Calculated properties

r2SCAN meta-GGA gives Ti$_{12}$Ga$_8$N$_3$S (space group R32, #155) (NSP calculation) a ρ$_{calc}$ of 5.99 g/cc, a cohesive energy E$_c$ of 4.99 eV per atom and a Fermi-level density of states of 0.53 per eV per atom.

r2SCAN meta-GGA gives the (111) surface of scandium gallium arsenide (Sc$_2$GaAs) (space group Cmcm, #63) a non-dissociative H$_2$ adsorption energy with the r2SCAN functional of -0.28 eV.

r2SCAN meta-GGA gives the Fe-Co compound Fe$_4$Co$_5$ (space group I4/mmm, #139) a V/N of 11.4 A^3/atom.

HSE06 hybrid DFT gives BeAl2SiP4 (space group I-42m) a computed E$_g$^dir of 2.01 eV.